DFT results

According to r2SCAN+rVV10, t-phase ZrO₂ (space group P42/nmc) with 6.25 cation% Ti (epitaxial constraint: polar phase (111), biaxial strain 0%, orientation of lowest energy for this phase, 1 SQS, Zr₃₀Ti₂O₆₄) has a volume per cation site of 33.63 Å3 and a mean of the two in-plane normal stresses (positive in tension) of 0.3 GPa.
At the r2SCAN+rVV10 level, the reaction Si-CH3 + H2O → Si-OH + CH4 of one molecule with one Si-CH3 bond in organosilicate glass (SiCOH) with one methyl group to three Si (modelled as Si30C10O55H30) (at one 1.83 Å bond picked as typical, with the attacked Si bonded to 3 O and 1 C, and the leaving C to 3 H and 1 Si at angles of 110°, 111° and 111° to the bond) (remark: this method missed its lab check on reaction energies; the glass is a bond-switching model) shows an E_products − E_reactants (free molecule and empty glass as reactants, byproduct removed to the gas phase) of -1.17 eV.
According to RPBE, the Al vacancy on Al-terminated D513 Cu2Al3(0001) (terminating atoms displaced, lowest energy found at the periodicity of the truncated bulk) (remark: not checked against measurements; this form of the face wouldn't be stable in equilibrium) has a 300 °C effective formation energy referred to the bulk crystal at stoichiometry of 0.77 eV.
According to PBE0-D3(BJ) on r2SCAN+rVV10 geometries, one NO molecule in phosphosilicate glass (P/Si molar ratio 0.125, simulated as Si₃₂P₄O₇₄) (energetically preferred site in one glass model, centered 3.29 Å from the nearest atom of the unperturbed network, closest approach O–O at 3.08 Å) (remark: not checked against measurements; the glass is a bond-switching model; the search can miss sites where the gas takes an electron or reacts) has an E_sol (vs. free gas, < 0 if bound) of -0.30 eV.
According to transition-state theory on r2SCAN+rVV10, the reaction [C4H10N]* + MoO2Cl2 → Cl* + [C4H10N]MoO2Cl* at a full inhibitor layer of butylamine (bound by BuNH2 + OH* → C4H10N* + H2O; 3.6 per nm²), less one molecule per cell, on a-Al₂O₃ slab with 7.2 surface OH per nm² (A = 1.11 nm², P = 10 Pa) (remark: not checked against measurements; an unconfirmed saddle; one patch of a glass that a learned potential made; other bonds change too; the slab has a lower form; with estimated vibrations) has a log10 of the frequency factor for reaction of the adsorbed molecule in s⁻¹ at 400 °C of 13.2 and a log10 of the forward rate constant from the adsorbed state (s⁻¹) at 400 °C of 2.5.
At the LAK + Boltzmann transport level, annealed fcc Rh(111) surface with 8.0 randomly deposited H atoms per nm² (mean value from 2 model surfaces, 100 Å² per periodic surface cell) (remark: the same calculation in r2SCAN missed its lab check) shows a drift-momentum loss fraction 1 − p on electron scattering (specular = 0) of 0.695 and a surface-scattering contribution to the resistivity–thickness product per surface, thick-film limit of 3.60 μΩ cm nm.
At the PBEsol level, anatase-type TiO₂ containing 1 oxygen vacancy and 2 Ti-site Al for every 8 formula units (lowest arrangement found, (101) film at +2% biaxial strain, space group P-1) (remark: not checked against measurements; for one orientation of the dopants) shows a strain energy with respect to the stress-free structure of 19.2 meV per formula unit and an average in-plane normal stress (positive in tension) of 4.7 GPa.
According to rev-vdW-DF2, the elementary step SiHI₃* → SiHI₂* + I* on the Ru/Si-terminated (110) surface of RuSi in the CsCl structure type (remark: not checked against measurements) has a surface reaction energy ΔE, each adsorbate in its own cell of -1.95 eV.
According to ωB97M-V//r2SCAN+rVV10, the reaction Ni* + 2 F* + 2 SiCl4(g) → Ni vacancy + NiCl2(g) + 2 SiFCl3(g) at a top Ni atom (originally bonded to 5 F) on NiF₂(110) facet (surface area of 1.20 nm² per cell) (remark: r2SCAN+rVV10 missed its lab check on which materials etch) has a net reaction energy per atom removed of 3.49 eV.
At the r2SCAN+rVV10//rev-vdW-DF2 level, the loss of one H atom from adsorbed NH₃ to the Mo(110) surface, leaving NH₂* and H*, at a chlorine precoverage of 5.3 atoms per nm² (in-plane cell area 1.12 nm²) (remark: not checked against measurements) shows a surface reaction energy ΔE, each adsorbate in its own cell of -0.62 eV.
At the PBEsol level, t-phase (P42/nmc) HfO₂ with La and Gd dopants on 3.12% and 3.12% of the cation sites and compensating vacancies on 1.56% of the O sublattice (zero stress, one Hf₃₀LaGdO₆₃ special quasirandom structure (SQS)) (remark: not checked against measurements; the tetragonal cell is distorted, and is tetragonal only on average; 4f levels left out) shows a calculated band gap (counting any defect levels) of 4.18 eV.
According to r2SCAN+rVV10, the reaction HfCp(NMe2)3 → C11H22HfN3* + H* (by C-H scission; HfCp(NMe2)3 = (cyclopentadienyl)tris(dimethylamido)hafnium) at a full inhibitor layer of ethanethiol (bound by EtSH → C2H5S* + ½ H2; 6.1 per nm²), less one molecule per cell, on bare W(110) (1.48 nm² cell) (remark: not checked against measurements) has an E_TS − E(separated reactants) of 0.28 eV, a barrier height measured from the adsorbed state of 0.89 eV and an inhibitor-induced shift in transition-state energy (inhibited minus uninhibited surface, each at its best site) of 3.49 eV.
According to r2SCAN, an In atom (bonded to 5 O; to 6 O without the defect; 2.68 Å from the defect) at interstitial H (charge +1; as a hydroxyl; nearest metals Zn at 2.4 Å, Zn at 2.5 Å, Zn at 2.6 Å, In at 2.7 Å and Zn at 2.8 Å) in In-Zn-O in the amorphous phase (In:Zn at. ratio 1:3) (remark: such values missed their lab check, which had only other elements; a learned potential made the glass; includes a lasting rearrangement of the glass) has a ¹¹⁵In quadrupolar coupling constant C_Q of -241 MHz and a quadrupolar asymmetry parameter η_Q of 0.60.
According to HISS, a Hᵢ-Zn(Si) pair in diamond cubic elemental silicon (M_tot = 1 μ_B at q = 0, M_tot = 0 μ_B at q = -1) has a configuration-coordinate difference ΔQ between the q = 0 and q = -1 equilibrium geometries of 1.49 amu^½ Å and a peak atomic displacement for the 0/-1 charge-state pair of 0.11 Å.
According to r2SCAN+rVV10//rev-vdW-DF2, Rh(cyclo[CCHCHCHCH])(C2H4)2 adsorbed on Al/Rh-terminated RhAl(110) (remark: the same calculation in rev-vdW-DF2 missed its lab check) has a reaction energy of formation from solid rhodium, gaseous CH₄ and gaseous H₂ of 9.91 eV.
According to rev-vdW-DF2//r2SCAN+rVV10, MoO₂Cl₂ adsorption on Ge(100)-2×1 with a single Cl on each atom of every dimer (non-dissociative adsorption, θ = 0.78 nm⁻²) (remark: not checked against measurements) has an E_ad (negative values indicate attraction to the surface) of -0.31 eV.